First-principles data

ordered In₂S₀.₅Se₀.₅ (C2/m) (+1% biaxial strain in the (001) plane) was studied in r²SCAN (remark: without LO-TO splitting), where its ω_max(Γ) equals 169 1/cm. Within GGA-PBEsol, CaLaIr (P3m1) (on the lattice of SrLaIr) (remark: without LO-TO splitting) is found to have an ω_max(Γ) of 169 1/cm.